{"formula": "LaTe5", "sg": "Cmcm", "case": "(081) surface", "xc": "r2SCAN+D4", "surface energy [J/m²]": 0.16}
{"formula": "Sc5Si2Se2", "sg": "Cmce", "xc": "r2SCAN meta-GGA", "volume [Å³ per atom]": 19.3}
{"formula": "In2SeS2", "sg": "I4_1md", "xc": "r2SCAN meta-GGA", "electronic permittivity by r2SCAN": 4.79}
{"formula": "La3Sb2S", "sg": "Fddd", "xc": "r2SCAN+rVV10", "theoretical band gap [eV]": 0.00}
{"formula": "Cd4ZnS5", "sg": "R3m", "xc": "r2SCAN meta-GGA", "net moment [μB per atom]": 0.00}
{"formula": "LiNb2O5(100) surface", "sg": "Cc", "xc": "r2SCAN meta-GGA", "surface energy [J/m²]": 0.71}
{"formula": "TaRu2", "sg": "Pnma", "case": "(101) surface", "xc": "r2SCAN meta-GGA", "work function [eV]": 4.38}
{"formula": "Fe2Co3Ga", "sg": "P-3m1", "xc": "r2SCAN meta-GGA", "width of the hyperbolic range of photon energy [eV]": 0.00, "chroma C*": 3, "lightness L*": 80, "redness a*": 1, "yellowness b*": 3, "least plasma energy over polarisations [eV]": 4.83}
{"formula": "wurtzite-stannite Li2CdGeS4", "xc": "harmonic phonons in HSE06 (as a correction to r2SCAN's)", "mean phonon frequency by HSE06 [cm⁻¹]": 244, "zero-point energy by HSE06 [meV per atom]": 45.3, "lowest phonon among the waves that double the cell (negative if imaginary) by HSE06 [cm⁻¹]": 35, "top of the phonon spectrum by HSE06 [cm⁻¹]": 440, "root-mean-square displacement of Ge along one axis at 0 K by HSE06 [Å]": 0.042, "mean force constant of Ge by HSE06 [N/m]": 280}
{"formula": "CaGaO(BO3)", "sg": "Ccc2", "case": "(010) face", "xc": "r2SCAN meta-GGA", "ionization potential [eV]": 6.42}
{"formula": "AcMg2Cu(041) surface", "sg": "Cmcm", "xc": "r2SCAN meta-GGA", "work function [eV]": 2.97}
{"formula": "MgZrF6", "sg": "P312", "xc": "HSE06 hybrid DFT", "theoretical least direct gap [eV]": 8.84}